Computed values

Task: estimate the PBE0-D3(BJ)//ωB97X-D3(BJ) result for the gas-phase dissociative ionization e⁻ + Ni(CO)3(thf) → Ni(CO)2(thf)⁺ + CO + 2 e⁻ (thf: tetrahydrofuran) (remark: not checked against measurements; the double hybrid and the other functionals disagree).
Answer: thermochemical onset at 0 K 7.43 eV

Q: What does PBE0-D3(BJ)//ωB97X-D3(BJ) give for the breakup of a free Ru(OAc) molecule into atomic ruthenium and OAc⁻ on electron capture (remark: not checked against measurements; an atom's spin-orbit lowering may be too small)?
A: The thermochemical onset at 0 K is 0.40 eV.

Task: estimate the ωB97M-V//ωB97X-D3(BJ) result for the gas-phase dissociative electron attachment e⁻ + Al(tBu)3 → Al(tBu)2 + tBu⁻ (remark: not checked against measurements).
Answer: thermochemical onset at 0 K 3.05 eV

Task: estimate the ωB97M-V//ωB97X-D3(BJ) result for the gas-phase dissociative ionization e⁻ + Si(OH)(OtBu)2 → Si(OH)(OtBu) + OtBu⁺ (rearranged) + 2 e⁻ (remark: not checked against measurements).
Answer: thermochemical onset at 0 K 8.59 eV

Q: What does B2GP-PLYP-D3(BJ)//ωB97X-D3(BJ) give for the gas-phase ion-pair formation e⁻ + PH2Me → PHMe⁺ + H⁻ + e⁻ (remark: not checked against measurements)?
A: The thermochemical onset at 0 K is 11.51 eV.

Task: estimate the r²SCAN-D4//ωB97X-D3(BJ) result for the gas-phase dissociative electron attachment e⁻ + AlHMe2 → AlMe2⁻ + H (remark: not checked against measurements).
Answer: thermochemical onset at 0 K 2.73 eV

Task: estimate the PBE0-D3(BJ)//ωB97X-D3(BJ) result for the process e⁻ + WF₅(NH₂) → WF₅ + NH₂⁻ (dissociative attachment, gas phase) (remark: not checked against measurements).
Answer: thermochemical onset at 0 K 2.78 eV

Q: What does r²SCAN-D4//ωB97X-D3(BJ) give for the dissociation of an isolated GaF₃(CO) molecule into GaF₂(CO) and F⁻ upon capture of a free electron (remark: not checked against measurements)?
A: The thermochemical onset at 0 K is 2.07 eV.

Task: estimate the CCSD(T)//ωB97X-D3(BJ) result for the gas-phase dissociative electron attachment e⁻ + SnMeEt → SnEt + CH3⁻ (remark: not checked against measurements).
Answer: thermochemical onset at 0 K 2.32 eV

Task: estimate the PBE0-D3(BJ)//ωB97X-D3(BJ) result for the gas-phase dissociative ionization e⁻ + CF2=CFCH=CH2 → CH2CCFCF2 + H⁺ + 2 e⁻ (parent molecule: 1,1,2-trifluoro-1,3-butadiene).
Answer: thermochemical onset at 0 K 17.93 eV

Task: estimate the PBE0-D3(BJ)//ωB97X-D3(BJ) result for the gas-phase dissociative electron attachment e⁻ + GaCl3(py) → GaCl2(py)⁻ (as loosely held pieces) + Cl (py: pyridine) (remark: not checked against measurements).
Answer: thermochemical onset at 0 K 2.12 eV

Q: What does ωB97M-V//ωB97X-D3(BJ) give for dissociative electron capture by gaseous TiHCl₃ to give TiCl₃⁻ and atomic hydrogen (remark: not checked against measurements; unsure, as CCSD(T) disagrees)?
A: The thermochemical onset at 0 K is -0.16 eV.